Simulation summary

## CdHgZnS3 in P21, In_Hg center, 1 out of 6
SG4 results
remark: doubtful: it includes the strain energy of another functional's geometry
substitution energy: 0.02 eV

## KEuSiS4 in P21/m, Sb_Si center, 1 out of 4
r²SCAN results
remark: doubtful: it includes the strain energy of another functional's geometry
substitution energy: 1.61 eV